Crystal & Symmetry & Case & Theory & Remark & Result \\
\hline
non-crystalline In–Ga–Zn oxide with [In]:[Ga]:[Zn] = 1:3:6 & - & In atom (bonded to 5 O; 3.25 Å from the defect) at interstitial H (charge +1; as a hydroxyl; nearest metals Ga at 2.5 Å, Zn at 2.6 Å, In at 3.0 Å, Zn at 3.0 Å and Zn at 3.1 Å) & r2SCAN meta-GGA & such values missed their lab check, which had only other elements; a learned potential made the glass & ¹¹⁵In nuclear quadrupole coupling constant (C_Q) 149 MHz; η (EFG) 0.63 \\
the transition state in the aqueous cleavage of the Ti-O bond of Ti(OH)3-OTi(OH)3 (a cluster model of TiO2) by water & - & 1 further explicit water, in pure water, hydrolysis; at this point: Ti-O breaks & B3LYP-D4/C-PCM & - & internuclear distance of the scissile Ti–O bond to the leaving group 3.019 Å; magnitude of the imaginary vibrational frequency 61 cm-1 \\
gaseous Ge(iPr)Cl3 & - & name: trichloro(isopropyl)germane & G0W0@ωB97X-D3(BJ)//ωB97X-D3(BJ) & - & binding energy of occupied level 7, counted from the highest, with levels of like energy grouped 13.9 eV; binding energy of occupied level 8, counted from the highest, with levels of like energy grouped 14.1 eV; binding energy of occupied level 9, counted from the highest, with levels of like energy grouped 14.4 eV; binding energy of occupied level 10, counted from the highest, with levels of like energy grouped 15.0 eV; binding energy of occupied level 11, counted from the highest, with levels of like energy grouped 15.7 eV; binding energy of occupied level 12, counted from the highest, with levels of like energy grouped 16.2 eV \\
shorted metal-ferroelectric-metal structure of Pca2_1 Hf₀.₅Zr₀.₅O₂(001) with Re(0001) as top and bottom electrodes & - & t_FE = 8 cation layers, ordered cations, hcp-Re strained to the FE lattice, abrupt monodomain model, P vs. cubic fluorite & HSE06 band edges on the r²SCAN+rVV10 line-up & this method missed its lab check; the electrode is strained by up to 5.5% & electron SBH at the interface on the tail side of the polarization vector 1.97 eV; E_C − E_F at the interface that the polarisation points towards 2.89 eV; p-type SBH (polarization away from the interface) 3.82 eV; hole Schottky barrier height with polarization pointing toward the interface 2.90 eV \\
ZnTe & F-43m & vacancy of Te next to a vacancy of Te, in its lowest form at each charge & HSE06 hybrid DFT & the pair may not be bound; not checked against measurements & lowest eigenvalue of the elastic dipole tensor in charge state +4, with the Fermi level at the VBM (positive for lattice expansion) 20.6 eV; median eigenvalue of P_ij for q = +4 and E_F = E_v (positive = lattice expansion) 21.7 eV; P_1 in the +4 charge state for E_F = E_v (elastic dipole principal values ordered P_1 ≥ P_2 ≥ P_3, positive for dilatation of the crystal) 21.8 eV \\
β-Si₃N₄ & - & Hᵢ-O_N, at the N site with 3 Si neighbors (average distance 1.74 Å), spin moment 1 μB in the -1 charge state and 0 μB in the -2 charge state, with the -1 charge state in a metastable structure & DD-r²SCAN & one charge is never the lowest (negative U); it has rearranged away from the named sites; the pair isn't bound at some charges; one vibration describes it poorly; such barriers missed their lab check, and real ones can be far lower & E_b,n (classical, CC diagram, q = -1 before capture) 0.05 eV; Marcus barrier height for electron trapping at the defect with charge -1 0.01 eV; hole capture barrier from Marcus theory (initial charge state -2) 0.85 eV \\
hydroxylated β-Ga₂O₃(010) (5.8 terminal OH/nm², 5.8 bridging OH/nm²) & - & surface O atom (bonded to 2 Ga, and to Ga of the adsorbate; 1.7 Å below the adsorbate-free surface's top heavy atom) beside the adsorbed product of the step O-H* + GaEt3 → O-GaEt2* + C2H6, adsorption density 0.73 nm⁻² & r²SCAN on r²SCAN+rVV10 geometries & the product may have lower forms & Bader charge on O in the ground state -1.28 e; Bader charge of O with the core hole (hole charge included) -0.78 e \\
first intermediate in the aqueous cleavage of the Si-N bond of Si(SiH3)2(NH2)-NHSiH3 (a cluster model of silicon-rich nitride) by OH⁻ & - & 3 further explicit waters, etchant at 1 mol/L, associative path; at this point: adduct & ωB97M-V/SMD//B3LYP-D4 & - & WBI of the Si–N bond to the leaving group 0.71; central Si atomic charge (IAO) 1.13 e; partial charge on the leaving nitrogen from intrinsic atomic orbital analysis -1.14 e; WBI of the newly formed Si–O bond 0.46 \\
F/Al(110) at a coverage of 2.2 atoms/nm² & - & recoil ejection of F from the surface, 0.90 nm² slab at 0 K, outermost F launched along the outward normal, 1 bond to substrate Al & r2SCAN meta-GGA & - & bond length d_F–Al to the substrate before the impulse 1.67 Å; initial Bader charge of the F recoil atom -0.88 e; pre-recoil average Bader net charge of the aluminum atoms bonded to it 0.89 e \\
C₂H₄(ads) on clean Ti(0001) & - & adsorbed without dissociation, 0.84/nm² & rev-vdW-DF2 & the program warned about an electronic state; at best metastable, as a reacted form is lower in r2SCAN+rVV10 & shortest adsorbate–surface C–Ti distance 2.21 Å \\
clean Nb(110) surface after uptake of 4.3 O atoms/nm² & - & removal of one surface atom as NbO2(g), surface area of 0.92 nm² per cell & rev-vdW-DF2//r²SCAN+rVV10 & not checked against measurements; an upper bound & lowest-energy removal cost among the sites examined, any ligands taken off the surface 8.92 eV \\
a perfect crystal of fcc Cu & - & pulled normal to (114) at 0 K with the lateral lattice held and no shear, in its smallest cell, which allows no slip, tension positive & r2SCAN meta-GGA & - & axial stress at an applied strain of 0% 0.0 GPa; axial stress at an applied strain of 3% 5.8 GPa; axial stress at an applied strain of 6% 10.4 GPa; axial stress at an applied strain of 9% 14.2 GPa; axial stress at an applied strain of 12% 17.2 GPa; axial stress at an applied strain of 15% 19.6 GPa \\
polar orthorhombic (Pca21) Hf0.75Zr0.25O2 with Ca on 3.12% of the cation sites and compensating vacancies on 1.56% of the O sites & - & stress-free, one quasi-random Hf23Zr8CaO63 cell, single domain, axis 1 the long one and 3 along the polarization as counted from fluorite & r²SCAN+rVV10 & not checked against measurements & elastic stiffness C11 387 GPa; elastic stiffness C22 394 GPa; elastic stiffness C33 389 GPa; elastic stiffness C23 129 GPa; elastic stiffness C13 119 GPa; elastic stiffness C12 153 GPa \\
bare tetragonal SrTiO3(001), SrO-ended & - & ordered monolayer of the sulfonic acid C12H26O3S (R-SO3H → RSO3* + H*, R = dodecyl, H* on a surface anion), molecules packed at 3.3 per nm², 1 to a cell & rev-vdW-DF2 & not checked against measurements & monolayer formation energy per molecule from the uncoated substrate and the vapor (negative values favorable) -3.70 eV; areal reaction energy ΔE/A (uncoated surface and gas as reference, ΔE < 0 favorable) -12.2 eV/nm² \\
BN & - & struck B lattice atom, hexagonal BN structure, bonded to 3 N, 192-atom cell at 0 K, at r2SCAN+rVV10's lattice, kicked about 3° off [11-20], 33° from pointing at a bonded neighbour, on a line that passes 0.1 Å from the B atom 2.5 Å ahead & r²SCAN molecular dynamics & not checked against measurements & TDE for any surviving defect 77.5 eV; TDE for Frenkel pair production (PKA or any other atom) 77.5 eV \\
formation of CHOH* and O* from HCOOH* on the Rh(211) slab with EtCp preadsorbed at a surface density of 1.7 nm⁻² & - & in-plane cell area 1.78 nm² & RPBE//rev-vdW-DF2 & - & E_TS − E_IS, with the adsorbed reactant as initial state 1.11 eV; E_TS − E(separately adsorbed products) 1.42 eV \\
SrZrO₃ perovskite, 2 K_Sr + 1 V_O per 8 f.u. & - & most stable of the arrangements considered, mechanically free, symmetry Pm, pseudocubic a, b, c from shortest to longest & DFT-LDA & the same calculation in PBEsol on the r2SCAN+rVV10 structure missed its lab check & ion-clamped dielectric constant in the a direction 4.54; ε_∞ along b 4.49; optical permittivity ε_∞ along c 4.60 \\
the gas-phase protolysis MoCl5 + CH3CH2OH → Mo(CH3CH2O)Cl4 + HCl & - & - & PBE0-D3(BJ)//ωB97X-D3(BJ) & the same calculation in ωB97M-V missed its lab check on activation energies & ΔH‡(298 K) relative to separated reactants on the doublet surface -9.7 kJ/mol \\
amorphous Ga-Zn-O with Ga:Zn = 2:1 & - & Ga atom (with a share of the trapped electrons; neighbours O at 1.87, 1.90 and 1.96 Å; nearest metal Zn at 2.71 Å; 2.79 Å from the defect) at interstitial H (charge -1; as a hydroxyl; nearest metals Zn at 2.3 Å, Ga at 2.4 Å, Ga at 2.5 Å, Ga at 2.7 Å and Ga at 2.8 Å) & HSE06 ΔSCF on r²SCAN geometries & not checked against measurements; a learned potential made the glass; metals trap two of the electrons; includes a lasting rearrangement of the glass; without the cell's charged background, about 0.2 eV higher per unit of positive charge & core-electron binding energy shift ΔCEBE of Ga 2p from the Ga mean in the defect-free film -0.27 eV \\
amorphous In-Ga-Zn oxide (In:Ga:Zn = 2:1:2) & - & In atom (neighbours O at 2.17, 2.18, 2.18, 2.22, 2.22 and 2.43 Å; nearest metal In at 3.09 Å; 3.34 Å from the defect) at interstitial H (charge +1; as a hydroxyl; nearest metals Ga at 2.4 Å, Zn at 2.4 Å, Ga at 2.9 Å, Zn at 3.0 Å and In at 3.3 Å) & LAK ΔSCF on r²SCAN geometries & not checked against measurements; a learned potential made the glass; without the cell's charged background, about 0.2 eV higher per unit of positive charge & core-electron binding energy shift ΔCEBE of In 3d from the In mean in the defect-free film 0.48 eV \\
P21/c monoclinic phase of Hf₀.₅Zr₀.₅O₂ with Tm dopants at 12.5% of cation sites and charge-neutralizing O vacancies at 3.12% of sites & - & stress-free, Hf₁₄Zr₁₄Tm₄O₆₂ SQS supercell, one configuration & r²SCAN+rVV10 & not checked against measurements & pseudocubic lattice parameter, shortest axis 5.154 Å; intermediate axis length of the pseudocubic unit cell 5.212 Å; length of the longest pseudocubic cell edge 5.306 Å \\
GaAs & - & point defect Ca_Ga, energetically preferred configuration in each charge state & r2SCAN meta-GGA & - & elastic dipole P at charge -1, Fermi level at the valence band maximum, with P_ij = P δ_ij (positive for expansion of the host) 9.6 eV \\
RuSi & Pm3̄m & Pt diffusing by the vacancy mechanism, occupying the Si lattice site, associated with a missing Si atom & r2SCAN meta-GGA & not checked against measurements; an upper bound; activation energies built on it missed their lab check & migration energy for three-dimensional diffusion 2.58 eV; peak energy of the highest impurity–vacancy exchange step, measured from the most strongly bound impurity–vacancy pair 1.63 eV \\
amorphous In-Ga-O with In:Ga = 1:1 & - & O atom (of a hydroxyl; neighbours Ga at 1.81 Å (which has 4 O), Ga at 1.90 Å (4 O); H at 1.016 Å; 1.02 Å from the defect) at interstitial H (charge -1; as a hydroxyl; nearest metals Ga at 2.4 Å, Ga at 2.6 Å, Ga at 2.6 Å, In at 2.7 Å and In at 3.4 Å) & HSE06 ΔSCF on r²SCAN geometries & a learned potential made the glass; metals trap two of the electrons, and in HSE06 such forms are almost never as stable as charge +1; without the cell's charged background, about 0.2 eV higher per unit of positive charge & core-electron binding energy shift ΔCEBE of O 1s from the O mean in the defect-free film 1.83 eV \\